Computed values

Calculations on Cs2PdBr2Cl2 [Cmmm] with r2SCAN+rVV10 yield an energy above the ground-state hull of 15 meV/atom, a cohesive energy Ec of 3.18 eV per atom and a crystallographic density Dx of 3.78 g/cm³.
Calculations on La3IrGe3 [C2/m] with DFT (r2SCAN) yield a 5d-projected local density of states at the Fermi level per eV per lanthanum atom of 0.70, a 4f-projected local density of states at the Fermi level per eV per lanthanum atom of 0.081, a 5d-projected local density of states at the Fermi level per eV per iridium atom of 0.67, a 4s-projected local density of states at the Fermi level per eV per germanium atom of 0.023 and a 4p-projected local density of states at the Fermi level per eV per germanium atom of 0.35.